DFT results

When monolayer SnSe (SnS type) (at +2% biaxial strain, uniform polarization reversal at fixed lattice) is calculated with DFT (PBEsol) (remark: not checked against measurements), the switching barrier is 1.29 meV per 4-atom cell.